Calculated properties

Formula & Symmetry & Functional & Result & observed \\
\hline
C15 ZrFe$_2$ & Fd-3m, #227 & r2SCAN + SOC & magnetization due to electron spin 0.93 T & saturation moment per atom 1.07 μB (C15) \\
Ba$_3$In$_2$TeO$_9$ & P-3m1, #164 & DFT (r2SCAN) & electron DOS effective mass 0.22 m_0; effective DOS N$_c$ (T = 300 K) 2.5e+18 per cm³; energy distance from the lowest conduction band to the next 3.79 eV; valence-band hole effective mass 3.1 m_0; hole density-of-states effective mass 6.7 m_0; N$_v$ at room temperature 4.3e+20 per cm³ & - \\
C$_{13}$H$_{12}$ClNO$_3$S & P-1, #2 & r2SCAN + SOC & r²SCAN energy gap with spin-orbit interaction 3.37 eV & - \\
Sc$_4$Pd$_2$PtAg & R-3m, #166 & DFT (r2SCAN) & mean net atomic charge of Sc from Bader analysis 1.61 e; mean net atomic charge of Pd from Bader analysis -1.55 e; mean net atomic charge of Pt from Bader analysis -2.10 e; mean net atomic charge of Ag from Bader analysis -1.24 e & - \\